Nb2CSSe [P3m1] / r²SCAN+D3(BJ) / lattice parameter a 3.293 angstrom / unit-cell edge length c 8.794 angstrom
Pd3Sb2 [Ibam] / HSE / density of states within about 0.4 eV of the Fermi energy 0.316 states/eV per atom
Sn3GeSi6 [Cm], P on the Si site (site 3 of 6), sublattice concentration 1/18 / HSE / substitution energy 0.5 eV
Sc2Zr2N3, (001)-oriented film, thickness: approx. 11 Å, indexing: ordered cell / mBEEF / work function φ 3.5 eV